crystal	space group	case	functional	result
V4W	R-3m	at 12 GPa	r2SCAN meta-GGA	atomic volume 13.1 Å3/atom
ScMoV₄ intermetallic	F4̄3m	-	OFR2	formation enthalpy 0.13 eV per atom